Simulation summary

amorphous InGaZnO4 (cooled at 270 K/ps), Zn atom (neighbours O at 1.91, 1.91, 1.97 and 2.05 Å; nearest metal In at 2.93 Å), defect-free, quenched sample 4 by LAK ΔSCF on r2SCAN geometries (remark: not checked against measurements; a learned potential made the glass) -> Zn 2p BE shift vs. mean Zn BE of the defect-free film -0.17 eV
amorphous In-Zn-O with In:Zn = 1:3, metal atom (of those within 4 Å) whose 1s level changes most at interstitial H (charge +1) by r2SCAN ΔSCF (remark: not checked against measurements; a learned potential made the glass; without the cell's charged background, about 0.2 eV higher per unit of positive charge; some sites include a lasting rearrangement of the glass) -> Zn 2p BE shift vs. the defect-free film's Zn mean (average of 15 Zn sites) 0.20 eV, lower end of the range of Zn 2p binding-energy shifts ΔE_b at 15 Zn sites (zero at the Zn mean of the film without defects) -0.33 eV, highest zinc 2p binding-energy shift among the 15 sites occupied by zinc, with that element's mean in the defect-free film taken as zero 0.96 eV